DFT results

r²SCAN+rVV10 predicts that a strontium bromide(1 0 0) slab (Pnma, no. 62) (terminated by Br over Br and Sr) has a displacement of surface bromine atoms away from the middle of the slab of -0.02 Å.

HSE06 hybrid DFT gives Li on Hg's site in AgCuHgSiS4 (I-4) a (0/-) thermodynamic transition level above the valence band edge of 0.06 eV and a (0/-) thermodynamic transition level below the conduction band edge of 1.40 eV.

HSE06 hybrid DFT predicts that the (010) surface of KLiYF5 (P21/c) (ending in F over Li, from the bulk band edges) has an E_vac − E_CBM of 0.31 eV.

HSE06 hybrid DFT gives Cl on O's site next to a vacancy of Zr in monoclinic ZrO2 (P21/c) (remark: Cl_O–v_Zr can rearrange into a lower defect) a metastable (-/2-) thermodynamic transition level above the valence band edge of 2.39 eV, a metastable (-/2-) thermodynamic transition level below the conduction band edge of 2.82 eV, a metastable (2-/3-) thermodynamic transition level above the valence band edge of 1.64 eV and a metastable (2-/3-) thermodynamic transition level below the conduction band edge of 3.56 eV.

r2SCAN meta-GGA predicts that a random alloy of Sc0.125Y0.875VO4 (I41/amd) has a V/N of 13.1 Å3/atom.

HSE06 hybrid DFT gives a fluorine-for-oxygen substitution in Be2O10P3Rb (C2/c, no. 15) (frac. coords [0.17, 0.07, 0.86], Wyckoff symbol 8f) a (+/-) thermodynamic transition level above the valence band edge of 4.64 eV and a (+/-) thermodynamic transition level below the conduction band edge of 2.95 eV.

r²SCAN+rVV10 predicts that a silicon ditelluride(1 1 0) slab (Ibam, no. 72) (terminated by Te over Te and 2 Si, from the bulk band edges) has an E_vac − E_CBM of 4.79 eV.

r2SCAN meta-GGA predicts that a neutral europium monovacancy in Eu2HoO6Ta (P21/c, no. 14) (μ_Eu at the Eu-rich limit) has a defect formation energy of 2.14 eV.

r²SCAN with HSE06 band edges predicts that a cobalt-for-magnesium substitution in ordered Mg0.75Hg0.25S (Pmn21, no. 31) (Wyckoff site 2a, (x, y, z) = (0, 0.17, 0), atomic chemical potentials minimizing the defect formation energy) has a defect formation energy ΔHD,q (q = +3, EF = EV) of 0.02 eV, a defect formation energy ΔHD,q (q = +2, EF = EV) of -0.52 eV, a defect formation energy ΔHD,q (q = +1, EF = EV) of -0.49 eV, a defect formation energy ΔHD,q (q = 0, EF = EV) of 0.27 eV, a defect formation energy ΔHD,q (q = -1, EF = EV) of 3.41 eV and a defect formation energy ΔHD,q (q = -2, EF = EV) of 7.24 eV.

r²SCAN with HSE06 band edges predicts that Cs vacancy in Cs3Y(PO4)2 (P21) (site 2a at 0.01 0 0.3) (remark: further charges may be stable) has a zero-phonon line for electron capture in charge state 0 of 4.73 eV, an E_rel (e⁻ capture at q = 0) of 1.24 eV, a ⟨ħω⟩ (e⁻ capture, initial q = 0) of 74 meV, a classical CC-diagram barrier to nonradiative electron trapping by a defect of charge 0 of 2.46 eV, a vertical emission energy for radiative electron capture by the 0 state of 3.49 eV and a PL band width W(300 K) for electron capture by the 0 state of 0.76 eV.

HSE06 hybrid DFT predicts that a disordered solid solution of Zn2MoO4(Se0.5Te0.5O3) (P21, no. 4) has a theoretical fundamental gap including spin–orbit effects of 4.99 eV and a theoretical bowing parameter b of the energy gap of 0.46 eV.

r2SCAN meta-GGA predicts that the (100) surface of Bi2IrO6 (Pc) (ending in half a plane of O over O and Ir) has an electron work function of 6.62 eV.

r²SCAN+rVV10 gives an AgCuHgSnTe4(1 0 1) slab (I-4, no. 82) (terminated by Ag over Te and Hg and, on the other side, terminated by Te over Sn) an average surface formation energy of 0.51 J/m^2 and a mean surface stress (fxx + fyy)/2 (tension positive) of 0.2 N/m.

HSE06 hybrid DFT gives a complex of a hafnium-for-indium substitution and the fluorine interstitial in bixbyite indium oxide (remark: Hf_In–F_i can rearrange into a lower defect; F_i(+1) can rearrange into a lower defect; F_i can rearrange into a lower defect) an Eb for Fermi level at the host's own trapped hole's level (positive if bound) of 0.35 eV.

r²SCAN+rVV10 predicts that a Cl9Cs3Nb2(0001) slab (P63/mmc, no. 194) (terminated by Cs over 3 Cl, from the bulk band edges) has an E_vac − E_CBM of 3.44 eV.

r²SCAN+rVV10 with HSE06 band edges predicts that interstitial Se in SrCa2Se3 (P-3m1) has a no. of unpaired electrons for defect charge +2 of 0.00, a no. of unpaired electrons for defect charge +1 of 1 and a no. of unpaired electrons for defect charge 0 of 0.00.

r2SCAN meta-GGA predicts that a complex of substitutional nitrogen and substitutional phosphorus in cubic diamond (carbon) has an Eb for (N(C)-P(C))^{••} formed from N(C)^{•} + P(C)^{•} (positive if bound) of -0.71 eV, an Eb for (N(C)-P(C))^{•} formed from N(C)^{×} + P(C)^{•} (positive if bound) of 0.64 eV and an Eb for (N(C)-P(C))^{×} formed from N(C)′ + P(C)^{•} (positive if bound) of 2.13 eV.

r2SCAN meta-GGA gives a HgK2O2(0 0 1) slab (I4/mmm, no. 139) (terminated by K over O) a surface energy γ of 0.28 J/m^2.

r²SCAN with HSE06 band edges gives a phosphorus self-interstitial in ordered AlAs0.5P0.5 (P-4m2, no. 115) a (+/0) thermodynamic transition level above the valence band edge of 0.97 eV, a (+/0) thermodynamic transition level below the conduction band edge of 0.95 eV, a (0/-) thermodynamic transition level above the valence band edge of 1.19 eV and a (0/-) thermodynamic transition level below the conduction band edge of 0.73 eV.

HSE06 hybrid DFT gives a fluorine self-interstitial in BF13Sn5 (P21/c, no. 14) a (+/-) thermodynamic transition level above the valence band edge of 2.01 eV and a (+/-) thermodynamic transition level below the conduction band edge of 2.91 eV.

r2SCAN meta-GGA gives a neutral oxygen monovacancy in Bi3O7Sb (P-1, no. 2) (Wyckoff position 2i (0.27, 0.05, 0.94), O-rich limit) a defect formation energy of 2.97 eV.

r²SCAN+rVV10 predicts that a neutral silicon monovacancy in Ag4Ba4Si2Te9 (Pbam, no. 55) (μ_Si at the Si-rich limit) has a formation energy before geometry optimization of 3.19 eV.

HSE06 hybrid DFT gives a hydrogen self-interstitial in monosodium phosphoramidate (P63, no. 173) a (+/-) thermodynamic transition level above the valence band edge of 4.22 eV and a (+/-) thermodynamic transition level below the conduction band edge of 2.84 eV.

r²SCAN+rVV10 with HSE06 band edges predicts that a nitrogen-for-selenium substitution in chalcopyrite silver indium selenide (I-42d, no. 122) (at the chemical potential limit most favorable to the defect) has a defect formation energy at mid-gap of 3.30 eV.